| Compound | Symmetry | System | Method | Result |
|---|---|---|---|---|
| ZrTa3Pt2Ge4 | Cm | -0.5% uniaxial strain along [001] | r2SCAN | lattice parameter a 10.56 Å; b 3.714 Å; c-axis lattice parameter 9.681 Å; density ρ 12.98 g cm⁻³; average nearest-neighbor distance ⟨dNN⟩ 2.550 Å; shortest Ge–neighbor distance in the first coordination shell 2.394 Å |
| Ti2V2C3 | #160 | -2% biaxial strain in the (0001) plane | r2SCAN | lattice parameter a 2.950 Å; c-axis lattice parameter 28.81 Å; density ρ 5.363 g cm⁻³; average nearest-neighbor distance ⟨dNN⟩ 2.039 Å; shortest Ti–neighbor distance in the first coordination shell 2.060 Å; longest Ti–neighbour distance in the first coordination sphere 2.220 Å |